Simulation summary

* the reaction Ru(C2H5)Cp(CO)2* → Ru(cyclo[CCHCHCHCH])(C2H5)(CO)2* + H* on Ru(10-15) precovered with 8.9 O per nm², 1.69 nm² cell: rev-vdW-DF2 (remark: this method missed its lab check on clean surfaces' barriers; the layer rearranges into a higher form than its reference, and a lower one may exist; the layer has a lower arrangement that the search missed; the search may have missed a lower arrangement of the layer) reaction barrier measured from the adsorbed reactant 0.71 eV
* reaction MoO2(acac)2* → MoO2(acac)* + acac* on Mo(110) precovered with 1.7 acac per nm², 1.75 nm² cell, acac: acetylacetonate: rev-vdW-DF2 (remark: this method missed its lab check on clean surfaces' barriers; the layer rearranges into a higher form than its reference, and a lower one may exist; the search may have missed a lower arrangement of the layer) reaction barrier measured from the adsorbed reactant 1.08 eV, transition-state level on the energy profile, with the gas-phase reactant as zero -4.36 eV, ΔE$_{TS}$ relative to the clean surface (gas-phase reference for both) 1.60 eV
* CH$_{3}$CH(a) → CH$_{2}$CH(a) + H(a) on the Rh(100) facet: rev-vdW-DF2 (remark: this method missed its lab check) reaction barrier measured from the adsorbed reactant 0.49 eV
* reaction Ir(hfac)(CO)2* → Ir(hfac)(CO)* + CO* on Ir(111) precovered with 6.2 CH3 per nm², 1.61 nm² cell, hfac: hexafluoroacetylacetonate: optB88-vdW//rev-vdW-DF2 (remark: the same calculation in rev-vdW-DF2 missed its lab check on clean surfaces' barriers) reaction barrier measured from the adsorbed reactant 0.28 eV, transition-state level on the energy profile, with the gas-phase reactant as zero -1.52 eV, ΔE$_{TS}$ relative to the clean surface (gas-phase reference for both) 1.02 eV